First-principles data

* clean Ge(001)-(2×1), reaction SbH3(g) → SbH2* + H* (dissociative adsorption) at the two atoms of one dimer (bare Ge and bare Ge), 2.56 nm² cell: r2SCAN+rVV10 Sb-Ge bond length of the newly formed bond in the product 2.65 Å, H-Ge bond length of the newly formed bond in the product 1.54 Å